Computed values

Within r²SCAN, Fe2Pt in I4_1/amd, no. 141 is found to have a maximum on-site magnetic moment of 3.14 Bohr magnetons, a magnetization of 1.85 T, an absolute value of the spin polarization at EF of 60 % and an energy of the lowest non-ferromagnetic order relative to the ferromagnetic state of 78 meV per magnetic atom.

Within r²SCAN, the (010) surface of TiNbO4 in Cmmm, no. 65 is found to have an Ead (intact CH4, r2SCAN) of -0.20 eV.

Within r2SCAN+rVV10, ordered As2Te1.5Se1.5 in Cm, no. 8 is found to have a crystallographic density Dx of 5.88 g cm⁻³, an E_hull (compound itself excluded from the hull) of 12 meV atom⁻¹ and an atomisation energy per atom of 2.85 eV/atom.

Within r2SCAN+U, MgVO3 in Cmcm (element: O, face: (0 1 0)) is found to have a formation energy of a surface O vacancy of 4.48 eV.